With r²SCAN, we obtain for neutral $\mathrm{v_{Ga}}$ (site 5 of 5) in indium gallium aluminum antimonide (InGa$_5$AlSb$_7$) (space group Cm) (42-atom host supercell) a largest spin moment on one atom of 0.129 μB.
Calculations on the (11$\bar{2}$0) facet of Sr-Ca-La compound Sr$_2$Ca$_4$La (space group P3m1) (slab thickness = 5.8 Å) with PBEsol yield a surface energy of 0.53 J/m².
Calculations on Sn$_2$S$_2$TeSe (space group Pmc2$_1$) with r2SCAN+D3(BJ) yield a volume of 26.5 Å³ per atom.
Calculations on the Hf-Pd-Ag-Au compound Hf$_4$Pd$_2$Ag$_3$Au$_3$ (space group I4mm) with r²SCAN yield a density of states within about 0.4 eV of the Fermi level of 0.341 states/eV per atom and an energy of mixing from Hf2PdAu3 and Hf2PdAg3 in the P4mm structure of -5.045 meV/atom.
With r²SCAN, we obtain for Ga$_5$PAs$_3$Sb (space group R3m) a formation energy of -0.39 eV per atom.
With LDA, we obtain for the Cu-Al compound Cu$_4$Al (space group C2/m) a density of states within about 0.4 eV of the Fermi level of 0.312 states/eV per atom.
With PET-OMat-S (machine-learned potential), we obtain for Ga substituting for In in D019 Ti3In (space group P63/mmc) (1 in 6) a substitution energy of -0.59 eV.
With r2SCAN+SOC, we obtain for Ga$_3$NAsSb (space group Imm2) a formation energy of -0.06 eV per atom.
With r2SCAN+SOC, we obtain for the Ba-Mg-Ga compound BaMg$_6$Ga$_4$ (space group P$\bar{6}$m2) a density of states within about 0.4 eV of the Fermi level of 0.297 states/eV per atom.
With BEEF-vdW, we obtain for the (001) facet of Ti-Co compound Ti$_2$Co (space group I4/mmm) (slab thickness = 9.5 Å) (remark: doubtful: it includes the strain energy of another functional's geometry) a surface energy of 2.30 J/m².
Calculations on the Mn-Pd-Ni compound MnPdNi$_6$ (space group P$\bar{6}$m2) with PET-OMat-S (machine-learned potential) yield a formation energy of -0.02 eV per atom.
Calculations on the (110) facet of Ir-Rh-Zn-Al compound IrRhZnAl (space group F$\bar{4}$3m) (slab thickness = 10.5 Å) with r²SCAN yield a calculated band gap of 0.00 eV.